First-principles data

When a Hf atom (bonded to 5 O at 2.05 to 2.22 Å; 2.1 Å from the defect's centre; 2.8 Å into the monoclinic HfO2(001) from the electrode's outer plane) at an O vacancy (4.5 Å into the monoclinic HfO2(001) from the electrode's outer plane) in a stack of TiN(111)/m-HfO2(001)/TiN(111) stack is calculated with LAK ΔSCF on r2SCAN geometries (remark: atoms' shifts narrowly missed their lab check; one small model of the interface; a final state screened by an electron from the metal, up to 1 eV under the poorly screened one; the oxide's binding energies are probably too high), the shift in Hf 4f core-electron binding energy (CEBE) on going from HfF4 gas (vacuum-level zero) to the solid (Fermi-level zero) is -8.89 eV.